Computed values

According to PBEsol on r²SCAN+rVV10 geometries, rutile TiO2 with 2 Al for Ti and 1 O vacancy in 16 formula units (lowest arrangement found, (110) film strained 50% of the way to the lattice of RuO2, space group Cm, the ideal rutile cell's axes a ≤ b) (remark: not checked against measurements; the rutile cell can't hold a distortion that may lower it; for one orientation of the dopants) has a mean Born effective charge Z*_aa of O of -2.77 e, an average Born effective charge of O along the b axis of -2.77 e and a mean O Born charge Z* parallel to the c axis of -3.30 e.
At the HSE06 on r²SCAN geometries level, an O atom (bonded to 1 In, 2 Ga and 1 Zn; 2.58 Å from the defect) at an O vacancy holding two H (charge +2; as one H on metal and a hydroxyl; the missing O was bonded to 1 In, 1 Ga and 1 Zn; nearest metals Zn at 1.9 Å, Ga at 2.0 Å, In at 2.5 Å, Ga at 2.7 Å and Ga at 3.1 Å) in a-InGaZnO4 (remark: such values missed their lab check; a learned potential made the glass; the sign means little, as η is near 1) shows a ¹⁷O quadrupole coupling C_Q (eQV_zz/h) of 3.79 MHz.
At the r²SCAN+rVV10 level, XeF2 on dehydrated amorphous SiO2 with strained, exposed Si and 1.4 free OH/nm² (molecularly adsorbed at 0.69 per nm²) (remark: this method missed its lab check; one small patch, and a learned potential made the glass; the surface is metastable, as it has a lower form; at best metastable, as a reacted form is lower in r2SCAN+rVV10) shows a binding energy to the surface (negative if bound) of -0.93 eV.
According to r²SCAN + Boltzmann transport with a constant mean free path, A15 Nb3Si (r2SCAN lattice parameters and atomic positions) (remark: this method missed its lab check; the lattice has imaginary phonons at 295 K in one or more functionals) has an apparent carrier concentration from the magnitude of the mean Hall coefficient at 295 K of 3.77 ×10²² cm⁻³ and a μ_Hall/ℓ (T = 295 K, MFP ℓ in nm) of 1.77 cm² V⁻¹ s⁻¹.
According to RPBE//rev-vdW-DF2, decomposition of adsorbed CHCHC(CCH)CHC to adsorbed CHCC(CH)CHC and adsorbed CH on the Ru(10-15) surface (remark: not checked against measurements) has a surface reaction energy ΔE, each adsorbate in its own cell of 0.10 eV.
According to r²SCAN+rVV10//rev-vdW-DF2, the reaction SiOC(CH3)(CHC(CH3)(O))* → acac* + Si* on Mo(321) (acac: acetylacetonate) (remark: not checked against measurements) has a surface reaction energy ΔE, each adsorbate in its own cell of -0.75 eV.